DFT results

formula	space group	case	functional	remark	result
TiZr2HfTe8	P2/m, monoclinic	-	optB88-vdW	-	density of states N(E) averaged over approximately EF ± 0.4 eV 0.395 states/eV per atom
Al7Ag2La2Sr	C2/m, monoclinic	neutral lanthanum vacancy (VLa), supercell size: 36 atoms	PBEsol	-	density of states N(E) averaged over approximately EF ± 0.4 eV 0.441 states/eV per atom
Ag4GeSb3Te8	R-3m, rhombohedral	-	HSE06	-	density of states N(E) averaged over approximately EF ± 0.4 eV 0.222 states/eV per atom
RhLaP	I41md, tetragonal	substitutional yttrium impurity at the lanthanum site (YLa), 1 out of 10	BEEF-vdW	-	density of states N(E) averaged over approximately EF ± 0.4 eV 0.573 states/eV per atom
ZrY14La	P4/mmm, tetragonal	neutral zirconium self-interstitial (Zr_i), supercell size: 32 atoms	r2SCAN	-	density of states N(E) averaged over approximately EF ± 0.4 eV 1.414 states/eV per atom
In2AlCu2Ni2	Amm2, orthorhombic	-	r2SCAN	-	density of states N(E) averaged over approximately EF ± 0.4 eV 0.370 states/eV per atom
InAg3Mg4	P4/mmm, tetragonal	neutral indium vacancy (VIn), supercell size: 64 atoms	LDA	-	density of states N(E) averaged over approximately EF ± 0.4 eV 0.279 states/eV per atom
Ti3TaWC5	R3m	neutral C vacancy (site 2 of 5), 40-atom cell	PBEsol	-	density of states N(E) averaged over approximately EF ± 0.4 eV 0.302 states/eV per atom
TaTi2SiC4	P3m1	N substituting for C (next to 3 Si and 1 Ta), 1 in 16	vdW-DF-cx	-	density of states N(E) averaged over approximately EF ± 0.4 eV 0.252 states/eV per atom
Ti4C3S	P63/mmc, hexagonal	-	HSE06	-	density of states N(E) averaged over approximately EF ± 0.4 eV 0.210 states/eV per atom; GH 177.1 GPa; aggregate Young's modulus Y (VRH) 422.9 GPa; c11 461.6 GPa; c12 102.6 GPa; c13 124.0 GPa
Sn3Si2	Imma, orthorhombic	neutral tin antisite on the silicon site (SnSi) (site 1 of 2), supercell size: 30 atoms	PBEsol	-	density of states N(E) averaged over approximately EF ± 0.4 eV 0.121 states/eV per atom
Y2TeS	P63/mmc, hexagonal	substitutional selenium impurity at the sulfur site (SeS), 1 out of 8	r2SCAN+SOC	-	density of states N(E) averaged over approximately EF ± 0.4 eV 0.326 states/eV per atom
MoW7Nb2Ta2	P3m1, trigonal	-	rMS-RPBEl	-	density of states N(E) averaged over approximately EF ± 0.4 eV 0.475 states/eV per atom
W5MoBa2Se6	Pm, monoclinic	-	vdW-DF-cx	doubtful	density of states N(E) averaged over approximately EF ± 0.4 eV 0.390 states/eV per atom
Ni3Y	C2/m, monoclinic	substitutional lutetium impurity at the yttrium site (LuY) (16-fold site), 1 out of 9	r2SCAN	-	density of states N(E) averaged over approximately EF ± 0.4 eV 0.804 states/eV per atom; DOS spin polarization near EF -32.69 %; highest spin moment of any atom 0.372 μB
Ti2Al2Hf2C5	R-3m	O substituting for C (5-fold site), 1 in 15	r2SCAN	-	density of states N(E) averaged over approximately EF ± 0.4 eV 0.328 states/eV per atom
Mg2AuPt	R-3m, rhombohedral	-	BEEF-vdW	-	density of states N(E) averaged over approximately EF ± 0.4 eV 0.376 states/eV per atom
PtLu2(0 1 0) surface	Pnma, orthorhombic	6.9 Å thick	HSE06	-	density of states N(E) averaged over approximately EF ± 0.4 eV 0.785 states/eV per atom
MoTiTe4	P-3m1, trigonal	substitutional bismuth impurity at the tellurium site (BiTe) (site 1 of 4), 1 out of 24	r2SCAN+rVV10	-	density of states N(E) averaged over approximately EF ± 0.4 eV 0.381 states/eV per atom
Cr3Ti3HfN7	I4mm, tetragonal	substitutional oxygen impurity at the nitrogen site (ON) (site 6 of 7), 7.14% O substitution	r2SCAN+rVV10	not the ground state	density of states N(E) averaged over approximately EF ± 0.4 eV 0.354 states/eV per atom; DOS spin polarization near EF 10.61 %; total magnetization of the cell 16.7 μB; highest spin moment of any atom 2.706 μB
CuAu3La2	Pmm2, orthorhombic	substitutional platinum impurity at the gold site (PtAu) (next to 3 Au), 1 out of 12	HSEsol	-	density of states N(E) averaged over approximately EF ± 0.4 eV 0.557 states/eV per atom
ZnHf4N3	P63/mmc, hexagonal	substitutional magnesium impurity at the zinc site (MgZn), 1 out of 6	r2SCAN+rVV10	-	density of states N(E) averaged over approximately EF ± 0.4 eV 0.322 states/eV per atom
Pt3TiCa2Si4	P-4m2, tetragonal	neutral platinum vacancy (VPt) (4-fold site), supercell size: 30 atoms	HSE06	-	density of states N(E) averaged over approximately EF ± 0.4 eV 0.379 states/eV per atom
Al8Ir4V3	Pm-3m, cubic	neutral aluminum self-interstitial (Al_i), supercell size: 30 atoms	LDA	-	density of states N(E) averaged over approximately EF ± 0.4 eV 0.580 states/eV per atom; DOS spin polarization near EF 46.09 %; total magnetization of the cell 13.66 μB; highest spin moment of any atom 1.849 μB
In9Mg2Sr	P4/mmm, tetragonal	neutral strontium antisite on the magnesium site (SrMg), supercell size: 24 atoms	PBEsol	-	density of states N(E) averaged over approximately EF ± 0.4 eV 0.452 states/eV per atom
WC-type ZrTe	-	substitutional indium impurity at the zirconium site (InZr), 1 out of 18	LDA	-	density of states N(E) averaged over approximately EF ± 0.4 eV 0.404 states/eV per atom
VW3S7Se	Pm, monoclinic	-	rVV10	-	density of states N(E) averaged over approximately EF ± 0.4 eV 0.325 states/eV per atom
Cu2Pt9Ta	P4/mmm, tetragonal	-	SOGGA	-	density of states N(E) averaged over approximately EF ± 0.4 eV 0.894 states/eV per atom
AgAu3	P63/mmc, hexagonal	-	SCAN	doubtful	density of states N(E) averaged over approximately EF ± 0.4 eV 0.226 states/eV per atom
TaVO4	I-4m2, tetragonal	neutral tantalum vacancy (Vac_Ta), supercell size: 30 atoms	HSE06	-	density of states N(E) averaged over approximately EF ± 0.4 eV 0.001 states/eV per atom; total magnetization of the cell 5 μB; highest spin moment of any atom 1.644 μB
CuAuV4C2	P-6m2, hexagonal	neutral vanadium vacancy (Vac_V) (site 2 of 2), supercell size: 32 atoms	LDA	-	density of states N(E) averaged over approximately EF ± 0.4 eV 0.765 states/eV per atom
Co3Ti2Si	P63/mmc, hexagonal	substitutional manganese impurity at the titanium site (MnTi), 1 out of 12	r2SCAN	-	density of states N(E) averaged over approximately EF ± 0.4 eV 0.947 states/eV per atom; DOS spin polarization near EF -23.90 %; total magnetization of the cell 7.322 μB; highest spin moment of any atom 3.686 μB